interstitial O at the asymmetric 22° grain boundary (10 -9 -1 7)/(5 -11 6 7) in hcp Ru, site ranked 11 of 136 from the most stable by a learned potential, 0.84 solute atoms per nm² by r2SCAN meta-GGA (remark: the solute changed the boundary's structure) -> min. O-Ru interatomic distance, d_min 1.94 angstrom, Q_Bader of solute O -0.98 e, atomic volume of the O solute (Voronoi) 11.9 Å^3